DFT results

When Os on Ga's site in InGaZnO4 in P2/m (with its cations ordered, net spin 2 μB at charge +1 and 3 μB at charge 0) is calculated with DD-r2SCAN, the (0/+1) charge transition level above the VBM is 3.22 eV and the (0/+1) charge transition level below the CBM is 0.86 eV.